Calculated properties

| compound | method | remark | valence band maximum below the vacuum level [eV] |
|---|---|---|---|
| PrInO3 perovskite(121) slab | r2SCAN | 4f levels left out | 6.1 |